Crystal & Case & Functional & Remark & O 1s core ionization energy (relative to the vacuum level of the surface with no adsorbate, calibrated using one experimental peak) [eV] & XPS chemical shift of O 1s from the substrate component [eV] & O 1s XPS shift due to initial-state effects, measured from the substrate's own peak [eV] & ΔBE_final(O 1s) vs. substrate peak [eV] \\
\hline
α-cristobalite SiO2(101) slab with single (Q3) silanols at a coverage of 4.9 nm⁻² & surface O atom (bonded to Si, and to V of the adsorbate; 0.1 Å above the adsorbate-free surface's top heavy atom) beside the adsorbed product of the step O-VOCl2* + H2O → O-VOCl(OH)* + HCl (earlier: VOCl3 binds at O-H and loses Cl as HCl), θ = 0.61 nm⁻² & r²SCAN ΔSCF on r²SCAN+rVV10 geometries & its lab check passed, but had no case like this; the product may have lower forms & 537.58 & -0.39 & 0.40 & -0.79 \\